compound; symmetry; case; method; a_iso(¹⁴N) [MHz]; ¹⁴N dipolar HFCC A_dip (A∥ = A_iso + 2A_dip) [MHz]; CQ(¹⁴N) [MHz]; Voronoi spin population of the atom [electrons]
wurtzite aluminum nitride; No. 186; point defect Ta_Al, charge 0, spin 1, about C3v symmetry, nucleus: N with 4 Al at 1.92 to 1.97 Å and 1 Ta at 2.65 Å, 2.65 Å from the atom with the most spin; PBEsol on HSE06 geometries; -0.54; -0.39; 1.01; 0.045